Relaxed structures from a DFT study of the Sb vacancy at the Al core of the 30° Shockley partial in AlSb (F-43m)

They can include metastable forms and reference structures, such as a clean host or a free molecule. Learned potentials proposed many of the starting structures, and made any amorphous part.

The defect in the dipole's cell (Al288Sb287, charge +3), relaxed in r2SCAN:
575
Lattice="23.3494 -21.4254 1.0394 22.1577 21.4254 -0.9375 0 0 17.4789" pbc="T T T"
Sb 13.611 10.242 -0.386
Al 16.154 11.121 -0.256
Al 31.289 11.148 -0.342
Sb 18.722 6.686 -0.208
Sb 26.293 6.687 -0.18
Al 21.247 7.571 -0.175
Al 28.802 7.578 -0.243
Sb 21.224 10.242 -0.19
Sb 28.783 10.242 -0.249
Al 23.746 11.132 -0.188
Sb 16.189 13.806 -0.226
Al 18.73 14.696 -0.155
Al 26.27 14.696 -0.185
Sb 23.844 3.113 -0.088
Al 18.788 4.016 -0.136
Al 26.34 4.023 -0.102
Sb 23.753 13.805 -0.149
Sb 18.801 17.373 -0.061
Sb 26.299 17.369 -0.101
Al 23.976 0.446 0.048
Al 21.341 18.287 -0.04
Sb 14.116 -0.487 0.138
Al 16.568 0.459 0.052
Al 21.636 -3.123 0.191
Al 14.14 -3.167 0.299
Al 29.23 -3.173 0.337
Al 31.214 0.618 0.415
Sb 31.904 -7.59 0.455
Al 11.683 -6.863 0.494
Sb 11.71 -4.235 0.505
Sb 9.134 -7.626 0.634
Al 34.461 -6.743 0.594
Sb 34.536 -4.025 0.589
Al 6.644 -3.146 0.767
Al 37.107 -3.073 0.932
Sb 6.699 -0.455 0.928
Al 4.253 0.488 1.039
Sb 44.91 -0.459 1.159
Al 42.419 0.455 1.228
Sb 4.608 3.144 1.317
Sb 37.211 -0.41 1.357
Al 7.176 4.007 1.395
Sb 7.233 6.686 1.501
Al 37.597 4.101 1.602
Sb 37.62 6.754 1.641
Al 9.785 7.532 1.712
Sb 12.436 3.073 1.829
Sb 35.089 3.263 1.807
Al 32.584 7.624 1.783
Sb 32.566 10.281 1.813
Al 12.348 11.125 1.79
Sb 14.906 6.681 1.877
Sb 30.087 6.692 1.921
Sb 17.427 10.244 1.941
Al 27.52 11.127 1.944
Sb 10.436 -0.669 1.995
Al 14.962 4.003 1.958
Al 30.123 4.024 2.012
Sb 22.513 6.679 2.018
Al 17.44 7.566 1.964
Al 25.027 7.573 2.007
Sb 25.004 10.241 1.993
Al 19.959 11.131 1.994
Sb 19.979 13.807 2.033
Sb 27.517 13.795 1.981
Al 22.507 14.702 2.047
Sb 32.805 -0.498 2.147
Sb 20.061 3.117 2.073
Sb 27.627 3.114 2.07
Al 22.574 4.009 2.088
Sb 22.564 17.377 2.139
Al 25.087 18.287 2.112
Sb 25.236 -0.469 2.246
Al 22.923 -17.386 2.349
Sb 17.725 -0.449 2.297
Al 12.82 0.447 2.256
Al 27.714 0.449 2.259
Al 20.226 0.451 2.251
Sb 20.398 -18.292 2.38
Sb 22.988 -14.713 2.436
Sb 22.911 -4.021 2.386
Al 17.872 -3.121 2.407
Al 25.424 -3.137 2.407
Al 17.978 -13.795 2.496
Al 25.517 -13.828 2.452
Sb 25.538 -11.151 2.487
Sb 17.974 -11.129 2.527
Al 28.07 -10.279 2.543
Al 20.492 -10.247 2.483
Sb 20.462 -7.575 2.468
Sb 28.057 -7.598 2.519
Al 15.418 -6.704 2.546
Al 22.979 -6.694 2.458
Sb 15.374 -4.03 2.498
Sb 30.536 -4.047 2.535
Al 30.589 -6.733 2.614
Al 10.399 -3.281 2.617
Al 33.049 -3.146 2.613
Al 35.104 0.738 2.621
Sb 33.162 -11.195 2.708
Al 12.934 -10.283 2.663
Sb 12.919 -7.623 2.703
Sb 35.738 -7.605 2.804
Al 7.87 -6.748 2.832
Sb 7.884 -4.087 2.9
Al 38.283 -6.722 2.993
Al 8.162 0.457 2.999
Sb 38.353 -4.04 3.093
Al 40.915 -3.143 3.175
Sb 3.089 -0.458 3.232
Al 0.602 0.463 3.291
Sb 41.169 -0.473 3.39
Al 38.682 0.408 3.49
Sb 8.499 3.082 3.565
Sb 38.812 3.108 3.73
Al 36.369 7.628 3.845
Al 11.074 3.905 3.948
Sb 11.071 6.609 3.926
Al 33.864 4.204 3.984
Sb 33.828 6.835 3.974
Al 13.606 7.537 4.044
Sb 13.615 10.232 3.999
Al 31.303 11.152 4.016
Al 28.815 7.581 4.115
Sb 28.792 10.249 4.112
Al 16.153 11.124 4.118
Sb 16.247 3.115 4.184
Sb 31.425 3.116 4.156
Al 18.778 4.005 4.24
Sb 18.715 6.678 4.164
Sb 26.305 6.685 4.183
Al 21.241 7.568 4.196
Sb 21.224 10.242 4.18
Al 23.746 11.136 4.182
Sb 16.183 13.809 4.151
Sb 23.763 13.81 4.22
Al 18.722 14.695 4.223
Al 26.284 14.707 4.182
Al 31.508 0.428 4.346
Sb 23.856 3.116 4.277
Al 26.357 4.017 4.251
Sb 18.786 17.372 4.322
Sb 26.341 17.384 4.266
Al 21.322 18.284 4.337
Sb 21.513 -0.454 4.431
Sb 29.016 -0.463 4.426
Al 24.002 0.45 4.427
Sb 24.166 -18.285 4.528
Al 26.704 -17.385 4.549
Al 16.403 0.452 4.451
Al 19.158 -17.388 4.584
Sb 26.778 -14.71 4.641
Al 21.735 -13.818 4.629
Sb 19.142 -4.017 4.59
Sb 26.71 -4.03 4.609
Al 21.647 -3.123 4.563
Sb 13.877 -0.468 4.565
Sb 19.215 -14.712 4.662
Al 29.317 -13.833 4.715
Sb 21.746 -11.142 4.665
Sb 29.354 -11.148 4.74
Al 24.27 -10.259 4.668
Al 16.721 -10.246 4.723
Sb 16.694 -7.58 4.716
Sb 24.249 -7.582 4.651
Al 19.205 -6.688 4.655
Al 26.774 -6.707 4.688
Al 14.098 -3.137 4.673
Al 29.223 -3.128 4.671
Sb 14.213 -11.148 4.816
Sb 31.913 -7.573 4.817
Sb 34.491 -3.921 4.826
Al 31.894 -10.273 4.866
Al 11.625 -6.69 4.87
Al 34.445 -6.637 4.923
Sb 11.59 -3.995 4.889
Sb 9.127 -7.61 4.999
Al 6.709 -3.152 5.133
Sb 6.977 -0.471 5.24
Al 35.137 0.726 5.235
Al 37.085 -3.097 5.261
Al 4.451 0.457 5.372
Sb 44.841 -0.46 5.551
Al 42.356 0.459 5.619
Sb 37.448 -0.469 5.691
Sb 4.637 3.129 5.677
Al 7.194 4 5.746
Al 37.617 4.104 5.927
Sb 7.245 6.683 5.858
Sb 37.633 6.759 6.005
Sb 35.123 3.251 6.096
Al 9.792 7.538 6.074
Al 12.339 11.164 6.148
Sb 12.395 3.048 6.223
Al 32.566 7.667 6.172
Sb 32.561 10.314 6.195
Al 14.938 3.978 6.339
Al 30.121 4.033 6.311
Sb 14.894 6.662 6.257
Sb 30.081 6.702 6.287
Al 17.432 7.557 6.336
Sb 17.425 10.236 6.311
Al 27.519 11.128 6.305
Sb 20.071 3.119 6.44
Sb 27.629 3.121 6.432
Sb 22.517 6.681 6.384
Al 25.032 7.57 6.367
Sb 25.005 10.239 6.359
Al 19.958 11.126 6.364
Sb 19.983 13.802 6.401
Sb 27.512 13.793 6.353
Al 22.51 14.702 6.413
Sb 32.978 -0.394 6.462
Al 22.584 4.012 6.451
Sb 22.572 17.377 6.5
Al 25.095 18.292 6.469
Sb 17.753 -0.453 6.603
Sb 25.268 -0.458 6.623
Al 20.247 0.453 6.591
Al 27.757 0.455 6.591
Al 22.919 -17.382 6.723
Sb 20.395 -18.289 6.753
Sb 22.988 -14.707 6.807
Al 25.515 -13.815 6.824
Sb 20.465 -7.57 6.844
Al 22.982 -6.689 6.83
Sb 15.378 -4.032 6.841
Sb 22.914 -4.016 6.762
Al 17.876 -3.123 6.764
Al 25.425 -3.128 6.77
Al 12.664 0.429 6.808
Al 17.987 -13.789 6.86
Sb 17.979 -11.123 6.901
Sb 25.544 -11.137 6.856
Al 28.077 -10.26 6.911
Al 20.496 -10.241 6.855
Sb 28.075 -7.576 6.883
Al 15.426 -6.703 6.902
Sb 30.585 -3.994 6.863
Al 33.11 -3.047 6.917
Al 12.936 -10.276 6.998
Sb 12.924 -7.62 6.998
Al 30.606 -6.684 6.967
Sb 33.165 -11.187 7.072
Sb 35.713 -7.557 7.141
Al 7.866 -6.759 7.21
Al 10.374 -3.276 7.191
Sb 7.864 -4.102 7.307
Al 38.265 -6.709 7.365
Sb 38.32 -4.027 7.459
Al 40.884 -3.135 7.549
Sb 3.131 -0.45 7.526
Al 0.637 0.465 7.61
Al 8.002 0.487 7.556
Sb 10.369 -0.66 7.81
Sb 41.104 -0.46 7.798
Al 38.626 0.491 7.896
Sb 8.461 3.115 7.956
Sb 38.804 3.161 8.097
Al 36.372 7.642 8.203
Al 11.052 3.924 8.331
Al 33.843 4.132 8.26
Sb 11.062 6.625 8.298
Sb 33.848 6.783 8.315
Al 13.598 7.556 8.411
Sb 13.607 10.256 8.358
Al 31.288 11.159 8.393
Sb 31.384 3.169 8.499
Sb 18.724 6.688 8.533
Al 28.798 7.597 8.462
Sb 28.781 10.258 8.48
Al 16.152 11.127 8.484
Al 23.748 11.133 8.55
Sb 16.184 13.81 8.511
Al 31.593 0.511 8.564
Sb 16.27 3.115 8.55
Sb 23.856 3.115 8.647
Al 18.789 4.017 8.604
Al 26.357 4.018 8.605
Sb 26.297 6.685 8.552
Al 21.248 7.572 8.564
Sb 21.226 10.244 8.551
Sb 23.754 13.805 8.591
Al 18.726 14.698 8.586
Al 26.272 14.695 8.554
Sb 26.3 17.368 8.64
Sb 18.795 17.375 8.676
Al 21.337 18.288 8.701
Sb 21.491 -0.447 8.809
Sb 29.104 -0.441 8.755
Al 23.996 0.448 8.786
Al 16.567 0.46 8.794
Sb 24.175 -18.285 8.892
Al 26.714 -17.386 8.906
Al 21.643 -3.117 8.934
Sb 14.115 -0.486 8.879
Al 19.165 -17.376 8.955
Sb 19.219 -14.702 9.032
Sb 26.783 -14.71 9.001
Al 21.74 -13.811 9
Sb 21.755 -11.136 9.034
Al 24.278 -10.251 9.038
Sb 24.262 -7.574 9.019
Al 19.197 -6.681 9.027
Al 26.787 -6.694 9.048
Sb 19.132 -4.008 8.963
Sb 26.731 -4.014 8.967
Al 14.141 -3.165 9.04
Al 29.247 -3.113 8.99
Al 29.325 -13.839 9.077
Sb 29.356 -11.151 9.105
Al 16.713 -10.24 9.092
Sb 16.682 -7.571 9.09
Sb 14.194 -11.12 9.184
Al 31.894 -10.269 9.229
Sb 31.91 -7.567 9.174
Al 11.685 -6.859 9.233
Sb 11.711 -4.232 9.245
Sb 34.466 -3.904 9.185
Al 34.436 -6.621 9.285
Sb 9.134 -7.617 9.373
Al 6.645 -3.147 9.508
Al 37.042 -3.091 9.63
Sb 6.698 -0.456 9.67
Al 4.252 0.489 9.781
Sb 44.912 -0.458 9.9
Sb 37.293 -0.431 10.026
Al 42.421 0.459 9.957
Sb 4.609 3.145 10.058
Al 7.177 4.011 10.136
Sb 7.236 6.692 10.239
Al 37.612 4.113 10.308
Sb 35.075 3.355 10.446
Sb 37.632 6.767 10.37
Al 9.786 7.542 10.45
Al 32.583 7.656 10.511
Al 12.336 11.169 10.521
Sb 12.436 3.074 10.569
Al 30.098 4.108 10.645
Sb 14.907 6.684 10.614
Sb 30.075 6.758 10.643
Sb 32.567 10.307 10.556
Sb 10.435 -0.668 10.735
Al 14.961 4.006 10.697
Al 17.441 7.57 10.704
Al 25.03 7.575 10.736
Sb 17.428 10.247 10.68
Sb 25.006 10.242 10.731
Al 19.96 11.133 10.733
Al 27.522 11.128 10.682
Sb 27.519 13.795 10.721
Sb 32.824 -0.442 10.81
Sb 20.064 3.119 10.81
Sb 27.634 3.132 10.799
Al 22.578 4.012 10.817
Sb 22.516 6.681 10.756
Sb 19.979 13.809 10.773
Al 22.507 14.703 10.787
Al 27.798 0.465 10.911
Sb 22.562 17.378 10.878
Al 25.087 18.286 10.852
Sb 25.302 -0.453 10.975
Sb 17.727 -0.447 11.037
Al 12.818 0.448 10.995
Al 20.229 0.454 10.988
Al 35.16 0.797 11.04
Sb 20.401 -18.29 11.121
Al 22.926 -17.383 11.092
Sb 22.932 -4.008 11.127
Al 17.875 -3.118 11.148
Al 25.45 -3.125 11.132
Sb 22.992 -14.709 11.176
Al 17.988 -13.785 11.229
Al 25.521 -13.822 11.192
Sb 25.544 -11.143 11.226
Al 20.5 -10.238 11.221
Sb 20.473 -7.566 11.208
Al 22.992 -6.683 11.195
Sb 15.376 -4.026 11.239
Sb 30.554 -4.021 11.211
Sb 17.982 -11.12 11.265
Al 28.076 -10.266 11.278
Sb 28.068 -7.582 11.251
Al 15.422 -6.698 11.286
Al 30.6 -6.71 11.331
Al 33.058 -3.095 11.285
Sb 33.162 -11.18 11.442
Al 12.939 -10.271 11.401
Sb 12.922 -7.613 11.444
Al 10.399 -3.281 11.357
Sb 35.714 -7.542 11.504
Al 7.872 -6.749 11.575
Sb 7.886 -4.088 11.642
Al 38.274 -6.711 11.726
Al 8.162 0.458 11.739
Sb 38.333 -4.027 11.798
Al 40.903 -3.141 11.909
Sb 3.085 -0.458 11.974
Al 0.596 0.464 12.035
Sb 41.179 -0.472 12.129
Al 38.689 0.393 12.205
Sb 8.5 3.083 12.303
Al 31.239 0.747 12.513
Sb 38.787 3.1 12.458
Al 36.381 7.638 12.574
Al 11.075 3.907 12.687
Al 33.904 4.238 12.672
Sb 11.072 6.613 12.662
Sb 33.834 6.86 12.704
Sb 13.611 10.245 12.721
Al 13.605 7.546 12.776
Al 31.305 11.151 12.765
Sb 16.249 3.115 12.921
Sb 31.393 3.316 12.861
Sb 18.717 6.679 12.902
Sb 26.303 6.695 12.921
Al 21.243 7.568 12.934
Al 28.811 7.594 12.855
Sb 21.226 10.242 12.919
Sb 28.791 10.258 12.859
Al 16.151 11.13 12.854
Al 23.749 11.135 12.921
Sb 16.177 13.817 12.885
Al 26.286 14.704 12.923
Sb 23.853 3.118 13.012
Al 18.78 4.006 12.977
Al 26.346 4.031 12.965
Sb 23.765 13.809 12.959
Al 18.72 14.698 12.961
Sb 26.342 17.381 13.006
Al 24.018 0.453 13.138
Sb 18.779 17.376 13.058
Al 21.318 18.285 13.075
Sb 21.526 -0.451 13.161
Sb 29.03 -0.459 13.196
Al 16.402 0.452 13.188
Sb 24.166 -18.285 13.27
Al 19.151 -17.393 13.322
Al 26.705 -17.384 13.289
Sb 19.148 -4.015 13.329
Sb 26.74 -4.011 13.35
Al 21.655 -3.12 13.298
Sb 13.876 -0.468 13.304
Sb 19.211 -14.716 13.4
Sb 26.779 -14.707 13.38
Al 21.734 -13.818 13.368
Sb 21.75 -11.14 13.404
Al 24.275 -10.253 13.406
Sb 24.26 -7.573 13.39
Al 19.209 -6.685 13.393
Al 26.789 -6.697 13.421
Al 14.097 -3.136 13.413
Al 29.27 -3.141 13.355
Al 29.319 -13.83 13.454
Sb 29.355 -11.142 13.477
Al 16.726 -10.242 13.461
Sb 16.698 -7.577 13.456
Sb 31.909 -7.559 13.549
Al 35.614 0.998 13.54
Sb 14.218 -11.14 13.554
Al 31.896 -10.269 13.604
Al 11.625 -6.689 13.611
Sb 11.59 -3.994 13.629
Sb 34.489 -3.858 13.551
Sb 9.129 -7.61 13.745
Al 34.443 -6.637 13.664
Al 6.71 -3.153 13.873
Al 37.11 -3.133 14.001
Sb 6.977 -0.471 13.979
Al 4.45 0.457 14.111
Sb 44.828 -0.459 14.295
Al 42.339 0.461 14.374
Sb 4.638 3.129 14.416
Sb 37.498 -0.516 14.472
Al 7.195 3.999 14.484
Sb 7.245 6.683 14.596
Al 37.592 4.083 14.668
Sb 37.617 6.741 14.741
Sb 35.058 3.225 14.836
Al 9.792 7.535 14.811
Al 32.578 7.64 14.925
Sb 32.564 10.293 14.942
Al 12.343 11.15 14.882
Sb 12.396 3.047 14.961
Sb 14.894 6.663 14.988
Sb 30.077 6.715 15.039
Sb 17.424 10.237 15.046
Al 14.939 3.979 15.075
Al 30.064 4.054 15.072
Sb 22.516 6.68 15.124
Al 17.431 7.557 15.072
Al 25.03 7.571 15.109
Sb 25.004 10.239 15.101
Al 19.958 11.125 15.101
Al 27.52 11.124 15.056
Sb 19.983 13.802 15.137
Sb 27.513 13.789 15.097
Sb 20.07 3.118 15.177
Sb 27.589 3.145 15.176
Al 22.582 4.012 15.189
Al 22.51 14.701 15.151
Sb 22.571 17.377 15.236
Al 25.095 18.291 15.206
Sb 17.754 -0.454 15.337
Al 20.248 0.452 15.32
Al 27.712 0.497 15.324
Sb 25.248 -0.462 15.352
Sb 20.383 -18.288 15.495
Al 22.914 -17.382 15.462
Sb 22.985 -14.707 15.546
Sb 22.919 -4.017 15.499
Al 17.875 -3.124 15.501
Al 25.433 -3.131 15.509
Al 12.664 0.429 15.547
Al 17.978 -13.803 15.6
Al 25.515 -13.815 15.562
Sb 17.973 -11.134 15.639
Sb 25.544 -11.136 15.595
Al 20.492 -10.248 15.594
Sb 20.464 -7.575 15.583
Sb 28.069 -7.576 15.628
Al 15.425 -6.707 15.641
Al 22.982 -6.692 15.569
Sb 15.377 -4.035 15.579
Sb 30.553 -3.984 15.632
Al 12.935 -10.283 15.739
Al 28.08 -10.266 15.652
Sb 12.923 -7.626 15.739
Al 30.61 -6.721 15.72
Sb 33.165 -11.189 15.809
Al 33.18 -3.683 15.81
Sb 35.718 -7.568 15.877
Al 10.373 -3.276 15.931
Al 7.866 -6.76 15.953
Sb 7.863 -4.102 16.048
Al 38.271 -6.715 16.11
Sb 38.329 -4.027 16.214
Al 40.893 -3.129 16.294
Sb 3.129 -0.451 16.264
Al 0.634 0.464 16.349
Al 8.003 0.486 16.294
Sb 10.37 -0.661 16.55
Sb 41.075 -0.453 16.556
Al 38.591 0.5 16.722
Sb 8.461 3.114 16.694
Sb 38.778 3.166 16.851
Sb 11.062 6.622 17.036
Al 36.365 7.618 16.95
Al 11.053 3.921 17.069
Al 33.876 4.051 17.109
Sb 33.849 6.716 17.066
Al 13.601 7.545 17.146
Sb 31.377 3.153 17.233
Sb 16.269 3.115 17.288
Sb 21.475 -0.452 17.542
Sb 28.918 -0.512 17.521
Sb 24.173 -18.287 17.628
Al 26.712 -17.389 17.644
Al 19.151 -17.38 17.699
Sb 26.78 -14.714 17.74
Al 21.733 -13.818 17.74
Sb 19.127 -4.014 17.699
Sb 26.709 -4.036 17.716
Sb 19.21 -14.708 17.775
Al 29.322 -13.849 17.816
Sb 29.351 -11.161 17.847
Sb 21.748 -11.143 17.774
Al 16.705 -10.253 17.832
Al 24.272 -10.261 17.779
Sb 16.676 -7.582 17.828
Sb 24.25 -7.585 17.76
Al 19.19 -6.688 17.765
Al 26.775 -6.714 17.801
Sb 14.186 -11.14 17.924
Al 31.891 -10.293 17.974
